DFT results

crystal, system, functional, remark, "ΔE_seg, most stable site, referenced to the like site in bulk CoSi₂ (negative for binding) [eV]"
C substituting for Si at the Σ3 (112)[1-10] symmetric tilt grain boundary in fluorite CoSi2, 0.96 solute atoms per nm², RPBE, not checked against measurements, -0.68